{"compound": "Sb₄O(NO₃)(PO₄)₃", "space_group": "Cm", "system": "(111) facet", "method": "r2SCAN+rVV10", "surface energy [J/m2]": 0.5}
{"compound": "Mg₄Hg₃Sn", "space_group": "P4/mmm", "system": "(001) facet", "method": "DFT (r2SCAN)", "surface energy [J/m2]": 0.6}
{"compound": "Hf₂Ir", "space_group": "Pnma", "system": "(201) facet", "method": "DFT (r2SCAN)", "surface energy [J/m2]": 2.2}
{"compound": "Er₃Rh₂In₃", "space_group": "P-62m", "system": "(11-21) facet", "method": "DFT (r2SCAN)", "surface energy [J/m2]": 1.1}
{"compound": "MgCdSn2As4", "space_group": "I-4", "system": "(102) surface", "method": "DFT (r2SCAN)", "surface energy [J/m2]": 0.6}
{"compound": "Sc₁₆Co₂₄Ir₇Pd", "space_group": "C2/m", "system": "(10-1) facet", "method": "DFT (r2SCAN)", "surface energy [J/m2]": 2.1}
{"compound": "Ruddlesden-Popper distrontium titanate", "space_group": "I4/mmm", "system": "(110) facet", "method": "r2SCAN+rVV10", "surface energy [J/m2]": 1.2}
{"compound": "CaMg₁₇Zn₁₈Se₁₈S₁₈", "space_group": "P3m1", "system": "(10-10) facet", "method": "DFT (r2SCAN)", "surface energy [J/m2]": 0.5}
{"compound": "anatase titania", "system": "(213) facet", "method": "r2SCAN+U+rVV10", "surface energy [J/m2]": 1.1, "experiment": "TiO2 (anatase, I41/amd): mean surface energy 0.7 J/m²"}
{"compound": "Mg7Tl5", "space_group": "Cmmm", "system": "(010) surface", "method": "DFT (r2SCAN)", "surface energy [J/m2]": 0.5}
{"compound": "tetragonal Mo2B", "space_group": "I4/mcm", "system": "(321) surface", "method": "DFT (r2SCAN)", "surface energy [J/m2]": 3.3}
{"compound": "Sc₃AlC₄", "space_group": "Immm", "system": "(100) facet", "method": "DFT (PBEsol)", "surface energy [J/m2]": 2.1}
{"compound": "SrAuCd", "space_group": "Pnma", "system": "(100) facet", "method": "DFT (r2SCAN)", "surface energy [J/m2]": 0.8}
{"compound": "ZnSn₂As₃", "space_group": "Cc", "system": "(010) facet", "method": "DFT (r2SCAN)", "surface energy [J/m2]": 0.3}
{"compound": "orthorhombic La₂CoO₄", "system": "(100) facet", "method": "DFT (r2SCAN)", "remark": "may be polar", "surface energy [J/m2]": 1.7}
{"compound": "ordered Cd₀.₂₅Zn₀.₇₅S", "space_group": "P-43m", "system": "(100) facet", "method": "r2SCAN+rVV10", "surface energy [J/m2]": 0.8}
{"compound": "Zr₆O₂N", "space_group": "Pnnm", "system": "(001) facet", "method": "DFT (r2SCAN)", "surface energy [J/m2]": 1.8}
{"compound": "CsHgScTe3", "space_group": "Cmcm", "system": "(010) surface", "method": "r2SCAN+rVV10", "surface energy [J/m2]": 0.3}
{"compound": "Ac₇Rh₅", "space_group": "C2/m", "system": "(201) facet", "method": "DFT (r2SCAN)", "surface energy [J/m2]": 0.7}
{"compound": "BaAg₂SnS₄", "space_group": "I222", "system": "(011) facet", "method": "r2SCAN+rVV10", "surface energy [J/m2]": 0.6}
{"compound": "Mg₄InAl₃Cr₄S₁₆", "space_group": "P2/m", "system": "(011) facet", "method": "DFT (r2SCAN)", "surface energy [J/m2]": 1.1}
{"compound": "YCoSi₂", "space_group": "Cmcm", "system": "(110) facet, no spin", "method": "DFT (r2SCAN)", "surface energy [J/m2]": 1.6}
{"compound": "Sc₄Bi₃Te", "space_group": "P6₃/mmc", "system": "(10-11) facet", "method": "r2SCAN+rVV10", "surface energy [J/m2]": 1.0}
{"compound": "Mg₃Rh₄As", "space_group": "I4/mmm", "system": "(101) facet", "method": "DFT (r2SCAN)", "surface energy [J/m2]": 1.8}